First-principles data

crystal	system	functional	remark	result
α-quartz SiO2(0001) with 9.7 geminal silanols per nm²	etch step (*O)2Si(OH)2 + HBr(g) → (*O)2SiBr(OH) + H2O(g) (HBr replacing OH), 1.44 nm² cell	ωB97M-V//r²SCAN+rVV10	not checked against measurements	adsorption energy E_ads prior to reaction, with negative values for exothermic adsorption -0.26 eV; reaction energy at infinite separation of both reactants and products 0.56 eV; reaction energy before product desorption, relative to the separated reactants 0.31 eV; product desorption energy 0.24 eV
Si(001)-2×1 with H termination	reaction GaCH3(g) + H* → GaH(CH3)* (insertion in a surface bond) at a surface Si atom, 2.36 nm² cell	HSE06-D3(BJ)//r²SCAN+rVV10	not checked against measurements	binding energy of the reactant to the surface (negative if bound) -0.81 eV; final-state energy referenced to the separated reactants -1.35 eV
Si0.5Ge0.5(100)(2×1) with one F per dimer atom	etch step (*Ge)(*Si)SiF2 + F2(g) → (*Si)SiF3 + *GeF (F2 breaking the Si-Ge back bond; once the site has reacted with 1 F2), at a site where one Si atom starts bonded to F at 1.59, F at 1.59, Si at 2.34, Ge at 2.38 Å, 1.22 nm² cell	HSE06-D3(BJ)//r²SCAN+rVV10	not checked against measurements; one random arrangement of the alloy	adsorption energy E_ads prior to reaction, with negative values for exothermic adsorption -0.04 eV; energy of reaction, separated reactants to product -6.72 eV; product energy relative to the isolated reactants, at the most favourable site found -6.87 eV